Calculated properties

FeB-type hafnium monosilicide, single platinum impurity atom by r2SCAN => heat of solution of Pt on Si's site -1.21 eV, heat of solution of Pt on Si's site at saturation 0.56 eV, change of volume by one atom of Pt on Si's site 7.3 Å³, binding energy of Pt on Si's site with a vacancy -0.40 eV